First-principles data

We ran rVV10 on a cadmium-for-selenium substitution (site 1 of 2) in β-SeO₂ (space group Pmc2₁, orthorhombic) (1 out of 16) and found that its calculated widest band gap in the vicinity of the Fermi level is 2.303 eV and its calculated E_gap (HOMO-LUMO) is 2.303 eV.
We ran GGA-PBEsol on a rhenium-for-tin substitution in Sr₂SnO₄ (space group P4₂/ncm, tetragonal) (1 out of 4) and found that its total spin magnetic moment of the cell is 3 μB and its max. atomic spin moment ms is 1.559 μB.
We ran SevenNet-0 (machine-learned potential) on the (110) surface of Hf3Zr2C2N3 (space group I4mm) (4.6 Å film) and found that its surface formation energy is 1.33 J m⁻².
When the (100) facet of NbWMo₂ (space group Immm, orthorhombic) (11.1 Å thick film) is calculated with MS-B86bl, the electron work function is 3.89 eV.
When the (100) facet of ScNiAlN (space group P4/nmm, tetragonal) (9.9 Å thick film) is calculated with LDA, the electronic DOS in a window of about ±0.2 eV centered on the Fermi energy is 0.510 states/eV per atom.
When neutral argon at an interstitial site in Zr₃SnTe₈ (space group P6₃mc, hexagonal) (supercell of 24 atoms) is calculated with r²SCAN, the largest host-atom relaxation distance is 0.482 Å.
When Ag₂SnTe₃ (space group Fdd2, orthorhombic) is calculated with GGA-PBEsol, the lowest zone-center optical phonon frequency (negative if imaginary) is 19.69 1/cm.
When Ba2PtAuAl4 (space group Amm2) is calculated with r2SCAN+SOC, the electronic DOS in a window of about ±0.2 eV centered on the Fermi energy is 0.495 states/eV per atom.
When a scandium-for-iridium substitution in Ba₂IrO₄ (space group I4/mmm, tetragonal) (1 out of 5) is calculated with PET-MAD-S 1.6 (machine-learned potential), the substitutional energy is -8.43 eV.
When a selenium-for-oxygen substitution (next to 1 Bi and 2 Mg) in MgBi₂O₄ (space group C2/m, monoclinic) (1 out of 16) is calculated with HSE06, the cell length a is 11.06 Å, the unit-cell parameter b is 3.661 Å, the cell length c is 6.772 Å, the average bond length at the dopant site (3 nearest neighbors) is 2.820 Å and the atomic volume change ΔΩ/Ω0 is 11.78 %.
We ran r²SCAN on a neutral Cr vacancy in CrRh7 (space group Fm-3m) (32-atom cell) and found that its mean outward NN displacement Δr around the defect is -0.007 Å and its largest host-atom relaxation distance is 0.007 Å.
When a film, in (010) orientation, of RhCu₅ (~7 Å thick, outermost Cu replaced by Ni) is calculated with GGA-PBEsol, the mean nearest-neighbor separation is 2.444 Å, the distance between the outermost atomic planes is 5.430 Å and the substituent–host NN distance in the slab is 2.424 Å.
When TaCo₆Ge₆ (space group P6/mmm, hexagonal) is calculated with HISS, the electronic DOS in a window of about ±0.4 eV centered on the Fermi energy is 0.253 states/eV per atom.
When the (010) surface of Cd3HgSeTe3 (space group Cm) (4.5 Å film) is calculated with r²SCAN, the surface formation energy is 0.20 J m⁻².
We ran PET-OMAD-S (machine-learned potential) on AgCu2Al4 (space group R-3m) (remark: without LO-TO splitting) and found that its maximum zone-center phonon frequency (no LO-TO splitting) is 312 1/cm.
When Ti substituting for Sc in Sc3Ir2CoSn3 (space group P-62m) (1 in 9) is calculated with HSE06, the substitutional energy is 0.47 eV.
We ran N12 on the (100) facet of Rh₂Sb (space group Pnma, orthorhombic) (8.5 Å thick film) and found that its calculated band gap Eg is 0.00 eV.
When NiAgCu₂ (space group R3m, rhombohedral) is calculated with HSE06 (remark: doubtful: it includes the strain energy of another functional's geometry), the ΔHf is 0.13 eV atom⁻¹.
We ran HSE06 on the (001) surface of Zr2TaGe6 (space group C222) (6.9 Å film) (remark: doubtful: it includes the strain energy of another functional's geometry) and found that its surface formation energy is 1.70 J m⁻².
We ran optB88-vdW on the (110) facet of NbIr₄Al₅ (space group P4/mmm, tetragonal) (8.4 Å thick film) and found that its electronic DOS in a window of about ±0.2 eV centered on the Fermi energy is 0.437 states/eV per atom.
When BaIn2P2 (space group C2/m) is calculated with r²SCAN, the cell length a is 7.275 Å, the unit-cell parameter b is 4.201 Å, the cell length c is 9.514 Å, the calculated density is 5.066 g/cm^3, the mean nearest-neighbor separation is 2.771 Å and the average distance from Ba to its 6 nearest neighbors is 3.219 Å.
We ran r²SCAN on a neutral La vacancy (next to 5 Ge and 2 Pd) in La3PdGe3 (space group Imm2) (35-atom cell, from the pure elements) and found that its E_f is 3.18 eV.
We ran r²SCAN on an antimony-for-selenium substitution in CsHSe (space group R3m, rhombohedral) (1 out of 16) (remark: doubtful: the result may have an error that comes from the set-up or the analysis) and found that its max. atomic spin moment ms is 0.066 μB.
We ran GGA-PBEsol on the (0001) facet of TaRh₃ (space group P6₃/mmc, hexagonal) (19.9 Å thick film) and found that its electronic DOS in a window of about ±0.2 eV centered on the Fermi energy is 0.713 states/eV per atom.
When the (101̄0) facet of IrPd₂Te₆ (space group P3̄1m, trigonal) (12.3 Å thick film) is calculated with r2SCAN+SOC, the electron work function is 4.81 eV.
We ran r²SCAN on a neutral aluminum-site vacancy (site 2 of 3) in NbRuCoAl (space group P4mm, tetragonal) (supercell of 48 atoms) (remark: not the ground state; doubtful) and found that its total spin magnetic moment of the cell is 14.42 μB.
When an atomically thin sheet of ZnTeMoO₆ (space group P2₁2₁2, orthorhombic) (1L) is calculated with sX-LDA, the ionization energy is 9.04 eV.
When a titanium-for-aluminum substitution (site 6 of 6) in Al₆As₅Sb (space group P3m1, trigonal) (1 out of 24) is calculated with r²SCAN, the cell length a is 4.080 Å, the cell length c is 20.00 Å, the average bond length at the dopant site (4 nearest neighbors) is 2.520 Å and the atomic volume change ΔΩ/Ω0 is 0.469 %.
When a neutral Sc vacancy (next to 1 B and 5 Cl) in Sc4BBrCl4 (space group C2/m) (30-atom cell) is calculated with r2SCAN+SOC, the electronic DOS in a window of about ±0.4 eV centered on the Fermi energy is 0.294 states/eV per atom.
We ran GGA-PBEsol on the (101) facet of Ba₅CaMg₄ (space group P4/mmm, tetragonal) (12.6 Å thick film) (remark: doubtful) and found that its electronic DOS in a window of about ±0.2 eV centered on the Fermi energy is 1.239 states/eV per atom.
We ran GGA-PBEsol on Zr₂AlSi₂ (space group C2/c, monoclinic) and found that its cell volume per atom is 16.7 A^3/atom.
When the (112̄0) facet of RbK₂Bi (space group P6̄m2, hexagonal) (6.2 Å thick film) is calculated with r²SCAN, the ionization energy is 2.01 eV.